First-principles data

formula; symmetry; case; functional; remark; result
B2 ruthenium monoaluminide; -; +1% biaxial strain in the (110) plane; r2SCAN-L; -; "DOS within ~0.2 eV of EF 0.827 states/eV per atom; ⟨vF⟩ 5.345 10⁵ m/s; energy difference ΔE with respect to the unstrained lattice 3.079 meV per atom; avg. in-plane stress (+ = tension) 3.830 GPa"
Ge₃C; P3̄m1; on the lattice of Si3C; r²SCAN; -; DOS within ~0.2 eV of EF 0.164 states/eV per atom
Ir₂RhAl₃; Cmmm; -2% biaxial strain in the (001) plane; TPSS; doubtful: the average over energy may be far from the value at the Fermi level itself, and can even change the other way; DOS within ~0.2 eV of EF 0.289 states/eV per atom
ordered Mg₀.₅Cd₀.₅PtIn; P4̄m2; -2% biaxial strain in the (001) plane; r²SCAN; -; "DOS within ~0.2 eV of EF 0.392 states/eV per atom; avg. in-plane stress (+ = tension) -2.147 GPa"